Simulation summary

Formula; Space group; Case; Functional; Result
4Hb-TaS₂; -; +3% strain applied along the [11̄00] axis; r2SCAN+D3(BJ); calculated VBM–CBM gap 0.00 eV
Ge1 Sc2 Te4; R3̄m, rhombohedral; -; LDA; formation energy -0.29 eV per atom
tungsten titanium vanadium oxide (WTi₂VO₈); P2/m, monoclinic; -; r²SCAN; formation energy -2.87 eV per atom
Mn2Ir4GaAl; P4/mmm; -; HSE06; volume 13.9 A^3/atom